Calculated properties

Within optB88-vdW//rev-vdW-DF2, the reaction MoO(OH)I2* + H* → MoOI2* + H2O* on Mo(110) (remark: this method puts whole depositions too far uphill) is found to have a reaction energy (each species adsorbed separately) of 1.22 eV.

hydrogen transfer from adsorbed CH3NCH2 to the N-terminated ε-TaN(10-11) surface to form adsorbed CH3NCH was studied in r2SCAN+rVV10//rev-vdW-DF2 (remark: not checked against measurements), where its reaction energy (each species adsorbed separately) equals -0.78 eV.